According to HSE06 hybrid DFT, Se substituting for Bi in RbGaBiH (P3m1) (1 in 9) (remark: doubtful: it includes the strain energy of another functional's geometry) has a substitutional energy of -0.42 eV.
At the DFT (PBEsol) level, iridium on the platinum site (Ir_Pt) in NbPtSi (niobium platinum silicide) (#62) (on 1 of 8 sublattice sites) shows a substitutional energy of -0.14 eV.